First-principles data

FrGdCdTe<sub>3</sub> [Cmcm, No. 63] | r2SCAN+rVV10 | zz component of the Cd electric-field-gradient tensor in its principal axis system: -5.21 ×10²¹ V/m² | EFG asymmetry parameter η at the Cd site: 0.31